Computed values

TiO₂ in the rutile structure with La on 2 of the Ti sites and Cl on 2 of the O sites in 8 formula units, most stable configuration found, cell and ions fully relaxed, P1 symmetry, ideal rutile axes (a ≤ b) by PBEsol on r2SCAN+rVV10 geometries (remark: not checked against measurements; the rutile cell is probably only metastable; the rutile cell is partly reconstructed) → ⟨Z*aa⟩ of Ti 4.96 e, average Born effective charge of Ti along the b axis 4.96 e, mean Born effective charge Z*cc of Ti 5.64 e, ⟨Z*aa⟩ of La 4.55 e, average Born effective charge of La along the b axis 4.55 e, mean Born effective charge Z*cc of La 4.90 e
gaseous Mo(PF3)⁻, quartet, anion of: (trifluorophosphine)molybdenum by PBE0-D3(BJ)//ωB97X-D3(BJ) (remark: the doublet is spin-contaminated, so the true gap may differ much; a ground state's spin is unsure) → electronic energy of the S = 1/2 state relative to the S = 3/2 state 0.24 eV
amorphous SiO₂ bearing 4.1 fluorine atoms per square nanometer, reaction Mo(CO)6 → Mo(CO)5* + CO, 1.45 nm² periodic slab, gas held at 10 Pa by transition-state theory on ωB97M-V//r2SCAN+rVV10 (remark: r2SCAN+rVV10 missed its lab check on sticking probabilities; one patch of a glass that a learned potential made; the saddle may be that of another motion; the slab has a lower form) → log10 of the site-normalized net reaction rate in s⁻¹ at 150 °C, with competing channels neglected -9.2, log10 of the site-normalized net reaction rate in s⁻¹ at 250 °C, with competing channels neglected -7.2, log10 of the site-normalized net reaction rate in s⁻¹ at 350 °C, with competing channels neglected -5.9, log10 of the site-normalized net reaction rate in s⁻¹ at 450 °C, with competing channels neglected -4.9
clean Ge(001)-2×1, band of the twist of SiH2 bonded to Ge and Si (mixed with the rock of SiH3 bonded to Si; wag of SiH2 bonded to Ge and Si; one mode per cell) at the reacting site after the step Si2H6(g) → Si2H5* + H* (at neighbouring atoms of two dimers in one row (bare Ge and bare Ge)), 2.6 nm² cell by rev-vdW-DF2 (remark: the product may have lower forms) → harmonic vibrational frequency 644 1/cm
4H-SiC (P63mc) doped with 3.8×10²⁰ cm⁻³ As (0.781% of the Si sublattice), dopants: neutral and periodic, site: quasi-cubic, neighbors: 4 C, lattice: undoped r2SCAN, site symmetry: 3m, SOC: off by LAK on r2SCAN geometries (remark: not checked against measurements; another form is close in energy, and other methods may prefer it; the Fermi level is uncertain) → EF relative to the CB edge 0.196 eV
gas-phase dissociative ionization e⁻ + ZnEt(NMe2) → ZnEt + NMe2⁺ + 2 e⁻ by B2GP-PLYP-D3(BJ)//ωB97X-D3(BJ) (remark: not checked against measurements; a ground state's spin is unsure; the ion is taken intact, though it has a lower isomer) → thermochemical onset at 0 K 11.73 eV
a-In-Zn-O (cation ratio In:Zn = 1:3), O atom (bonded to 1 In and 3 Zn; to 1 In and 4 Zn without the defect; 2.96 Å from the defect) at interstitial H (charge -1; as a hydroxyl; nearest metals Zn at 2.2 Å, Zn at 2.3 Å, In at 2.5 Å, In at 2.6 Å and In at 2.6 Å) by HSE06 on r2SCAN geometries (remark: such values missed their lab check; a learned potential made the glass; it may ionize in a larger cell; metals trap two of the electrons, and in HSE06 such forms are almost never as stable as charge +1; includes a lasting rearrangement of the glass) → ¹⁷O NMR quadrupolar coupling parameter C_Q 2.13 MHz
the gas-phase ligand exchange SiH3N(CH3)2 + BCl3 → SiH2ClN(CH3)2 + BHCl2 by transition-state theory with Eckart tunneling on PBE0-D3(BJ)//ωB97X-D3(BJ) (remark: not checked against measurements) → log10 of the bimolecular rate constant in cm³/(molecule·s) at 100 °C (high-pressure limit) -19.9, log10 of the bimolecular rate constant in cm³/(molecule·s) at 200 °C (high-pressure limit) -18.9, log10 of the bimolecular rate constant in cm³/(molecule·s) at 300 °C (high-pressure limit) -18.2, log10 of the bimolecular rate constant in cm³/(molecule·s) at 400 °C (high-pressure limit) -17.8
the reaction C2H2* → 2 CH* on Si-terminated MnP-type RhSi(011) (axes b < a < c) by rev-vdW-DF2 → dTS(C–C) of the breaking bond 1.99 Å, rigid-slab imaginary frequency at the first-order saddle point, given as a positive number 388 1/cm, net Bader charge of the adsorbate at the transition state -1.77 e, ZPE correction to Ea,fwd -0.10 eV
cubic InP (F4̄3m), point defect C_In, μi = μi(pure element) for every species by HSE06 (remark: not checked against measurements) → defect formation energy at mid-gap 4.85 eV, defect charge state q (EF at midgap) 1 e, defect formation energy ΔHD,q (q = +1, EF = EV) 4.14 eV, defect formation energy ΔHD,q (q = 0, EF = EV) 5.17 eV, defect formation energy ΔHD,q (q = -1, EF = EV) 6.49 eV
bare Ta(110), reaction aniline → NHPh* + H* (by N-H scission), 1.23 nm² cell, gas at 10 Pa by transition-state theory on rev-vdW-DF2//r2SCAN+rVV10 (remark: this method missed its lab check on sticking probabilities; with estimated vibrations) → log10 of the site-normalized net reaction rate in s⁻¹ at 150 °C, with competing channels neglected 4.4, log10 of the site-normalized net reaction rate in s⁻¹ at 250 °C, with competing channels neglected 4.4, log10 of the site-normalized net reaction rate in s⁻¹ at 350 °C, with competing channels neglected 4.3, log10 of the site-normalized net reaction rate in s⁻¹ at 450 °C, with competing channels neglected 4.3
bare amorphous HfO₂ surface, ligand transfer O* + COCl2 → O-COCl* + Cl*, which hands Cl to a top Hf atom (originally bonded to 5 O), A = 1.19 nm² per surface cell by ωB97M-V//r2SCAN+rVV10 (remark: not checked against measurements; one patch of a glass that a learned potential made) → adsorption energy of the unreacted molecule (negative = exothermic) -1.15 eV, ΔE_rxn (separated reactants → product) -3.38 eV, ΔE_rxn (separated reactants → product, most favourable site found) -3.97 eV
Pca2_1 Hf₀.₅Zr₀.₅O₂ (111) slab in vacuum (3 cation layers), P ∥ c, alternating Hf/Zr planes, 4 H₂O(ads)/45 Å² on each face by r2SCAN+rVV10 (remark: not checked against measurements) → average bond length in cation layer 1 from the positive polar surface 2.126 Å, average bond length in cation layer 2 from the positive polar surface 2.130 Å, average bond length in cation layer 3 from the positive polar surface 2.136 Å
AlB2-type VB₂ (P6/mmm) by rev-vdW-DF2 → maximum phonon frequency without non-analytical term correction (NAC) 942 1/cm, zero-point vibrational energy (ZPVE) 0.099 eV per atom, phonon entropy at 298 K per mole of formula units 31.8 J/(mol K)
Si DB with three O nearest neighbours near the interface of SiO₂/4H-SiC, polar faces, 4.6 Å into the amorphous SiO2 from interface 1, the Si face, (0001), of 4H-SiC against SiO2, total charge 0, reaction: Si-F + H2O → Si-OH + HF by HISS + transition-state theory with a kT/h prefactor (remark: one path at one site in one model; the bonds that change differ from those named; an end point may not be fully relaxed; not checked against measurements) → base-10 logarithm of the zero-point-corrected forward rate in s⁻¹ at 125 °C -8.2, base-10 logarithm of the zero-point-corrected forward rate in s⁻¹ at 400 °C 0.7, log10(k_rev/s⁻¹) with zero-point energy correction at 125 °C -3.3, log10(k_rev/s⁻¹) with zero-point energy correction at 400 °C 3.5
gas-phase ion-pair formation e⁻ + GeH2(NHMe2) → GeH(NHMe2)⁺ + H⁻ + e⁻ by CCSD(T)//ωB97X-D3(BJ) (remark: not checked against measurements) → thermochemical onset at 0 K 8.39 eV